First-principles data

crystal & symmetry & method & ΔEf [eV atom⁻¹] & experimental value \\
\hline
Zn₂ScSbO₆ & R3, no. 146 & r2SCAN & -2.18 & - \\
YIn₃₁Te₃₂S₁₆ & Cm, no. 8 & HSEsol & -0.49 & - \\
AgIn8(PF6)7F6 & P1 & r2SCAN & -2.57 & - \\
CuZn₃O(PO₄)₂ & C2/m, no. 12 & r2SCAN & -1.92 & - \\
CaNi₂Al₅ & Immm, no. 71 & r2SCAN & -0.51 & - \\
BaPd₂Ge & Pmmn, no. 59 & r2SCAN & -0.71 & - \\
Sc₄ZnS₂ & Cmcm, no. 63 & r2SCAN & -1.34 & - \\
Cu₃VTeS₃ & R3m, no. 160 & r2SCAN & -0.62 & - \\
OsSbTe & P2₁/c, no. 14 & r2SCAN+rVV10 & -0.14 & - \\
pyrite-type magnesium fluoride & - & r2SCAN+rVV10 & -3.82 & MgF2 (P42/mnm): formation enthalpy = -1124 kJ/mol (298 K, fluorine bomb calorimetry) \\
Li₂SrSiS₄ & I-42m, no. 121 & HSE06 & -1.51 & - \\
YAgTe2 & Cm & r2SCAN+rVV10 & -1.01 & - \\
MgBe₃₅(CN₂)₃₆ & I-42m, no. 121 & r2SCAN & -0.54 & - \\
Ag2AlBS4 & I-4 & B3LYP & -0.67 & - \\
Pb2V2O7 & P21/c & r2SCAN+U & -2.10 & formation enthalpy = -509.9 kcal/mol, or -2.01 eV/atom (powder, 298.15 K, from the elements, solution calorimetry) \\
Bi₂GeSe₄ & R-3m, no. 166 & r2SCAN+rVV10 & -0.36 & - \\